First-principles data

| Compound | Symmetry | Case | Functional | Remark | Result |
|---|---|---|---|---|---|
| BiAgO2 | R-3m | - | PBE+D3(BJ) | - | lowest optical phonon at the zone centre (negative if imaginary) 43.62 cm⁻¹; mean electronic relative permittivity 6.525; long-wavelength refractive index (mean over directions) 2.554; birefringence (extraordinary less ordinary index) -0.279 |
| γ-GaSe | - | -1.2% biaxial strain in the (0001) plane | r²SCAN+D3(BJ) | - | lowest optical phonon at the zone centre (negative if imaginary) 56.79 cm⁻¹ |
| VF2 | P42/mnm | -0.5% biaxial strain in the (001) plane | MACE-MPA-0 (machine-learned potential) | - | lowest optical phonon at the zone centre (negative if imaginary) 61.72 cm⁻¹ |
| antiperovskite Cr3GaN | Pm-3m | - | DFT-r2SCAN | - | lowest optical phonon at the zone centre (negative if imaginary) 94.03 cm⁻¹ |
| GeSi3 | P3m1 | on the lattice of SnSi3 | PET-MAD-S 1.6 (machine-learned potential) | - | lowest optical phonon at the zone centre (negative if imaginary) 111.5 cm⁻¹ |
| B3N2P | Imm2 | +4.5% shear strain between [001] and [100] | GFN1-xTB (tight binding) | - | lowest optical phonon at the zone centre (negative if imaginary) 351.6 cm⁻¹ |
| Al2O3 | R3m | +0.75% biaxial strain in the (0001) plane | DFT-PBEsol | - | lowest optical phonon at the zone centre (negative if imaginary) 222.8 cm⁻¹ |
| AgIn | P-6m2 | +1.5% uniaxial strain along [11-20] | DFT-r2SCAN | - | lowest optical phonon at the zone centre (negative if imaginary) 68.43 cm⁻¹ |
| InScN2 | P4/mmm | - | SevenNet-l3i5 (machine-learned potential) | - | lowest optical phonon at the zone centre (negative if imaginary) 147.8 cm⁻¹ |
| Hf4BNS2 | P-3m1 | - | PET-OMat-S (machine-learned potential) | - | lowest optical phonon at the zone centre (negative if imaginary) 70.49 cm⁻¹ |
| TiCaO3 | R3m | - | DFT-PBEsol | doubtful | lowest optical phonon at the zone centre (negative if imaginary) 18.37 cm⁻¹ |
| Al4Se3S | P3m1 | - | PBE+D3(BJ) | - | lowest optical phonon at the zone centre (negative if imaginary) 22.18 cm⁻¹; mean electronic relative permittivity 6.611; long-wavelength refractive index (mean over directions) 2.571; birefringence (extraordinary less ordinary index) -0.316 |
| SiGe | P-3m1 | -1.5% uniaxial strain along [0001] | DFT-PBEsol | - | lowest optical phonon at the zone centre (negative if imaginary) 58.30 cm⁻¹ |
| CsLaCl4 | R-3m | - | SevenNet-0 (machine-learned potential) | - | lowest optical phonon at the zone centre (negative if imaginary) 40.62 cm⁻¹ |
| Ga3InN3As | Cm | - | GFN1-xTB (tight binding) | - | lowest optical phonon at the zone centre (negative if imaginary) 45.99 cm⁻¹ |
| ZnSnTe2 | R-3m | - | DFT-PBEsol | - | lowest optical phonon at the zone centre (negative if imaginary) 60.35 cm⁻¹ |
| zinc-blende FeN | F-43m | +1.6% uniaxial strain along [110], other dimensions held | DFT-PBEsol | - | lowest optical phonon at the zone centre (negative if imaginary) 627.2 cm⁻¹ |
| Ga2InAs3 | I-4m2 | +1.6% biaxial strain in the (001) plane | RPBE | - | lowest optical phonon at the zone centre (negative if imaginary) 58.01 cm⁻¹ |
| AlGa2Sb3 | I-4m2 | - | DFT-PBEsol | - | lowest optical phonon at the zone centre (negative if imaginary) 48.78 cm⁻¹ |
| GeY2Te4 | I-4m2 | - | PET-OMat-S (machine-learned potential) | - | lowest optical phonon at the zone centre (negative if imaginary) -85.36 cm⁻¹ |
| SrCdZnAs2 | P3m1 | - | DFT-PBE | - | lowest optical phonon at the zone centre (negative if imaginary) 52.34 cm⁻¹ |
| CdHgTe2 | P63mc | on the lattice of HgZnTe2 | DFT-PBE | - | lowest optical phonon at the zone centre (negative if imaginary) 11.93 cm⁻¹ |
| Co3PtGe4 | Pm | - | PET-OMat-S (machine-learned potential) | - | lowest optical phonon at the zone centre (negative if imaginary) 87.37 cm⁻¹ |
| Li5NCl2 | R-3m | at 6 GPa | DFT-PBEsol | - | lowest optical phonon at the zone centre (negative if imaginary) 130.9 cm⁻¹ |